Calculated properties

Si (space group Fd-3m, no. 227), Si recoil, PKA bonded to 4 Si, 144-atom supercell, T = 0 K, recoil about 3° off [100] and 52° from the direction to a bonded neighbor, impact parameter 1.9 Å with the Si atom 1.4 Å ahead / r²SCAN molecular dynamics (remark: not checked against measurements; may be too low, as the damage wasn't relaxed) / threshold displacement energy for any permanent damage 15.0 eV / threshold displacement energy for Frenkel pair formation (not necessarily involving the struck atom) 16.4 eV